V_O–F complex near the a-SiO₂/β-Ga₂O₃(2̄01) interface, β-Ga₂O₃, 1.0 Å from interface 1; HISS (remark: one site in one model; shallow levels aren't counted); stable charge with the Fermi level at the VBM of β-Ga₂O₃ 1 e; preferred charge state for Fermi level at CBM (β-Ga₂O₃) -1 e